Computed values

[r2SCAN] HfB2 (hafnium diboride) (P6/mmm, No. 191), Rh substituting for B (Rh_B), chemical-potential range limited by precipitation of the pure elements or by vacancies forming spontaneously, without other compounds as competing phases (remark: not checked against measurements; may not be converged with the cell's size): solution energy of Rh under Hf-rich conditions, relative to bulk Rh = 2.75 eV, solution energy of Rh under B-rich conditions, relative to bulk Rh = 4.36 eV
[r2SCAN] TiB2 (titanium diboride) (P6/mmm, No. 191), interstitial Cd atom (Cd_i) (remark: not checked against measurements; may not be converged with the cell's size; it pushes an atom of B off its site): solution energy of Cd relative to bulk Cd = 13.22 eV
[RPBE on r2SCAN geometries] an extra B atom in amorphous Cu50Zr50, relaxed from the largest voids, mean over sites (remark: not checked against measurements; a learned potential made the glass): solution energy referenced to bulk B = -0.65 eV, transition-state solution energy for the easiest hop, relative to bulk boron = 0.15 eV
[r2SCAN] ScAl (Pm-3m, No. 221), Ag substituting for Al (Ag_Al), chemical-potential range limited by precipitation of the pure elements or by vacancies forming spontaneously, without other compounds as competing phases (remark: not checked against measurements): solution energy of Ag under Sc-rich conditions, relative to bulk Ag = -0.55 eV, solution energy of Ag under Al-rich conditions, relative to bulk Ag = 0.43 eV
[r2SCAN+rVV10 on r2SCAN geometries] amorphous ZrO2 with one added Rh atom, charge state q = 0, lowest-energy site per supercell, averaged over supercells (remark: not checked against measurements; a learned potential made the glass): solution energy referenced to bulk Rh = 2.17 eV, incorporation energy relative to an isolated Rh atom = -3.61 eV
[DD-PBE0 on r2SCAN geometries] added iridium atom in amorphous SiO2 of low density, charge state +2, EF at midgap, averaged over the lowest-energy site of each cell (remark: not checked against measurements; the glass is a bond-switching model): incorporation energy relative to an isolated Ir atom = 0.04 eV
[RPBE on rescaled r2SCAN geometries] CoSi2 (cobalt disilicide) (Fm-3m, No. 225), interstitial O atom (O_i), most stable configuration, O chemical potential from H2O (reactant) and H2 (product) (remark: not checked against measurements): energy of solution ΔE_sol (ZPE not included) = 1.79 eV, dissolution energy with r2SCAN zero-point correction = 1.57 eV
[rev-vdW-DF2 on r2SCAN+rVV10 geometries] amorphous GeS2, one CO molecule, at one cell's lowest site, centred 3.3 Å from the nearest atom of the undisturbed glass, closest contact C to S 3.17 Å (remark: not checked against measurements; a learned potential made the glass): incorporation energy E_inc (free-gas reference, negative means bound) = -0.25 eV